Relaxed structures from a DFT study of Al on Zn's site next to a vacancy of Zn in ZnSe (F-43m)

They can include metastable forms and reference structures, such as a clean host or a free molecule. Learned potentials proposed many of the starting structures, and made any amorphous part.

A periodic cell (AlSe128Zn126, charge -1), relaxed in r2SCAN:
255
Lattice="-11.3332 11.3332 11.3332 11.3332 -11.3332 11.3332 11.3332 11.3332 -11.3332" pbc="T T T"
Se 9.943 9.96 -9.937
Zn 11.369 8.521 -8.481
Zn 8.541 11.448 -8.39
Se 9.919 7.103 -7.094
Se 7.095 9.921 -7.096
Zn 5.666 5.67 -5.663
Zn 11.332 5.68 -5.67
Zn 8.501 8.52 -5.658
Zn 5.685 11.336 -5.664
Zn 11.245 11.408 -5.709
Se 9.916 4.257 -4.253
Se 7.084 7.086 -4.25
Se 4.254 9.916 -4.252
Se 7.089 12.756 -4.253
Se 4.254 15.587 -4.251
Se 15.586 4.247 -4.247
Se 4.248 4.254 -4.247
Se 12.75 7.087 -4.25
Se 9.92 9.919 -4.244
Zn 5.669 2.837 -2.833
Zn 11.333 2.837 -2.835
Zn 17.004 2.836 -2.82
Zn 2.822 5.66 -2.813
Zn 8.495 5.669 -2.829
Zn 14.167 5.67 -2.833
Zn 5.662 8.496 -2.826
Zn 11.329 8.507 -2.834
Zn 2.835 11.328 -2.831
Zn 8.495 11.334 -2.841
Zn 5.675 14.161 -2.841
Zn 2.837 16.992 -2.835
Se 4.256 1.424 -1.412
Se 9.916 1.419 -1.416
Se 15.583 1.417 -1.413
Se 1.409 4.264 -1.392
Se 7.079 4.253 -1.412
Se 12.75 4.251 -1.416
Se 4.246 7.082 -1.411
Se 9.916 7.082 -1.414
Se 1.419 9.915 -1.414
Se 7.081 9.915 -1.414
Se 4.251 12.751 -1.417
Se 1.417 15.579 -1.417
Al 0.057 0.035 0.035
Zn 5.67 -0.001 0
Zn 11.334 0.002 0.002
Zn 17.008 0.022 0.022
Zn 2.78 2.786 0.027
Zn 8.493 2.832 0.002
Zn 14.172 2.84 0.006
Zn 5.632 5.643 0.019
Zn 11.331 5.666 0.002
Zn 2.813 8.479 0.02
Zn 8.489 8.492 0.002
Zn -0.004 11.322 0.004
Zn 5.662 11.328 0.002
Zn 2.835 14.159 0.003
Zn 0.004 16.989 0.003
Se 4.256 -1.413 1.424
Se 9.916 -1.417 1.42
Se 15.583 -1.413 1.417
Se 1.322 1.438 1.438
Se 7.077 1.42 1.42
Se 12.751 1.419 1.42
Se 18.43 1.42 1.421
Se 4.209 4.238 1.421
Se 9.914 4.25 1.419
Se 15.591 4.25 1.419
Se 1.414 7.065 1.421
Se 7.071 7.075 1.416
Se 12.752 7.082 1.417
Se -1.417 9.91 1.421
Se 4.247 9.914 1.417
Se 9.914 9.915 1.414
Se 1.417 12.746 1.42
Se 7.083 12.751 1.415
Se -1.416 15.58 1.419
Se 4.251 15.583 1.417
Se 1.415 18.413 1.419
Se -1.32 4.171 1.512
Zn 5.669 -2.833 2.837
Zn 11.333 -2.835 2.837
Zn 17.004 -2.82 2.837
Zn 2.779 0.026 2.786
Zn 8.493 0.002 2.832
Zn 14.172 0.006 2.84
Zn 5.625 2.829 2.83
Zn 11.332 2.836 2.836
Zn 17.03 2.844 2.844
Zn -2.765 5.607 2.766
Zn 8.484 5.66 2.834
Zn 14.176 5.666 2.832
Zn -0.002 8.465 2.837
Zn 5.655 8.492 2.837
Zn 11.33 8.497 2.827
Zn -2.833 11.322 2.833
Zn 2.833 11.322 2.841
Zn 8.499 11.333 2.829
Zn 0.002 14.16 2.836
Zn 5.669 14.164 2.836
Zn -2.827 17.007 2.835
Zn 2.839 16.998 2.841
Zn 2.758 5.608 2.918
Se 15.586 -4.247 4.247
Se 4.209 1.42 4.238
Se -1.32 1.512 4.171
Se 1.33 4.16 4.161
Se 7.067 4.245 4.246
Se 4.246 7.082 4.245
Se 9.913 7.08 4.247
Se 7.082 9.919 4.248
Se -4.248 15.589 4.249
Se 9.916 -4.253 4.257
Se 4.248 -4.247 4.255
Se 1.409 -1.392 4.264
Se 7.079 -1.412 4.254
Se 12.75 -1.416 4.251
Se 9.914 1.418 4.25
Se 15.591 1.418 4.251
Se -4.225 4.25 4.25
Se 12.753 4.252 4.253
Se -1.413 7.063 4.251
Se -4.251 9.912 4.256
Se 1.416 9.91 4.251
Se -1.417 12.747 4.251
Se 4.254 12.749 4.256
Se 1.415 15.584 4.252
Zn 5.632 0.018 5.643
Zn -2.765 2.765 5.607
Zn 2.758 2.918 5.609
Zn -5.64 5.65 5.65
Zn 0.075 5.598 5.598
Zn 5.666 -5.664 5.671
Zn 11.332 -5.67 5.681
Zn 2.822 -2.814 5.66
Zn 8.495 -2.829 5.669
Zn 14.167 -2.834 5.671
Zn 11.331 0.001 5.666
Zn 8.484 2.834 5.66
Zn 14.176 2.831 5.667
Zn 5.646 5.666 5.666
Zn 11.33 5.665 5.666
Zn -2.814 8.475 5.65
Zn 2.832 8.485 5.669
Zn 8.49 8.494 5.659
Zn -5.664 11.33 5.667
Zn 0.003 11.322 5.665
Zn 5.673 11.332 5.676
Zn -2.831 14.167 5.665
Zn 2.834 14.166 5.67
Se 9.919 -7.094 7.103
Se 7.084 -4.251 7.086
Se 12.75 -4.25 7.087
Se 4.246 -1.412 7.083
Se 9.916 -1.414 7.083
Se 1.414 1.421 7.066
Se 7.071 1.415 7.075
Se 12.752 1.416 7.083
Se 4.246 4.245 7.082
Se 9.913 4.247 7.081
Se -1.413 4.251 7.063
Se -4.249 7.082 7.083
Se 1.412 7.079 7.079
Se 7.081 7.083 7.083
Se 12.749 7.088 7.089
Se -7.091 9.915 7.092
Se -1.418 9.913 7.082
Se 4.25 9.919 7.085
Se 9.915 9.918 7.074
Se 1.415 12.749 7.084
Se 7.098 12.748 7.1
Se -4.249 12.751 7.083
Zn 11.369 -8.482 8.521
Zn 8.501 -5.658 8.52
Zn 5.662 -2.827 8.496
Zn 11.329 -2.834 8.508
Zn 2.813 0.02 8.479
Zn 8.489 0.002 8.493
Zn -0.002 2.836 8.466
Zn 5.655 2.837 8.492
Zn 11.33 2.827 8.498
Zn -2.814 5.65 8.476
Zn 2.832 5.668 8.485
Zn 8.49 5.659 8.494
Zn -5.655 8.496 8.496
Zn 0.006 8.49 8.49
Zn 5.662 8.499 8.499
Zn 11.302 8.482 8.483
Zn -2.828 11.33 8.496
Zn 2.833 11.333 8.504
Zn 8.505 11.317 8.51
Zn -8.477 11.367 8.493
Se 7.095 -7.096 9.921
Se 4.254 -4.252 9.916
Se 9.92 -4.245 9.919
Se 1.419 -1.415 9.916
Se 7.081 -1.414 9.916
Se -1.417 1.42 9.911
Se 4.247 1.416 9.915
Se 9.914 1.413 9.915
Se 7.082 4.247 9.919
Se -4.251 4.256 9.913
Se 1.416 4.25 9.91
Se -7.091 7.091 9.916
Se -1.418 7.081 9.913
Se 4.25 7.085 9.919
Se 9.915 7.074 9.918
Se -4.246 9.916 9.916
Se 1.413 9.917 9.917
Se 7.078 9.921 9.922
Se 12.727 9.927 9.928
Se 9.943 -9.938 9.96
Zn 5.685 -5.664 11.336
Zn 2.835 -2.832 11.328
Zn 8.495 -2.842 11.335
Zn -0.004 0.003 11.323
Zn 5.662 0.001 11.328
Zn -2.833 2.833 11.323
Zn 2.833 2.841 11.323
Zn 8.499 2.829 11.333
Zn -5.664 5.667 11.331
Zn 0.003 5.665 11.323
Zn 5.673 5.676 11.333
Zn -2.828 8.495 11.33
Zn 2.833 8.504 11.333
Zn 8.505 8.509 11.317
Zn 8.541 -8.39 11.448
Zn 11.245 -5.71 11.409
Zn -8.477 8.493 11.368
Se 1.417 1.419 12.746
Se -1.417 4.251 12.747
Se 4.254 4.255 12.749
Se 1.415 7.084 12.75
Se 7.098 7.099 12.748
Se 7.089 -4.253 12.757
Se 4.251 -1.418 12.751
Se 7.083 1.414 12.752
Se -4.249 7.082 12.752
Zn 5.675 -2.841 14.162
Zn 2.835 0.002 14.159
Zn 0.002 2.836 14.161
Zn 5.669 2.835 14.165
Zn -2.831 5.664 14.167
Zn 2.834 5.67 14.166
Se 4.254 -4.251 15.587
Se 1.417 -1.417 15.579
Se -1.416 1.419 15.581
Se 4.251 1.417 15.583
Se -4.248 4.248 15.589
Se 1.415 4.252 15.585
Zn 2.837 -2.835 16.993
Zn 0.004 0.003 16.989
Zn -2.827 2.834 17.007
Zn 2.839 2.84 16.998
Se 1.415 1.419 18.414
